reaction Al(CH3)* → Al* + CH3* on Al/Ir-terminated IrAl(110) precovered with 9.8 Al per nm², 1.02 nm² cell
functional: rev-vdW-DF2
remark: the search may have missed a lower arrangement of the layer
transition-state Al–C bond length for the bond being broken: 2.14 angstrom
abs(ν_imag) at the TS, rigid slab: 106 cm-1
total net Bader charge of the adsorbed species in the TS geometry: 0.57 e
ZPE correction to the forward barrier: -0.04 eV

the reaction Al(C2H5)2(Cp)* → Al(C2H5)2* + (Cp)* on Al/Cu-terminated θ-CuAl2(101)
functional: rev-vdW-DF2
transition-state Al–C bond length for the bond being broken: 3.15 angstrom
abs(ν_imag) at the TS, rigid slab: 85 cm-1
total net Bader charge of the adsorbed species in the TS geometry: -0.39 e
ZPE correction to the forward barrier: 0.01 eV